| Formula | Symmetry | Method | Remark | ω_max(Γ) [cm^-1] |
|---|---|---|---|---|
| ZrGa2Si | P4/mmm, No. 123 | HSE06 | without LO-TO splitting | 284 |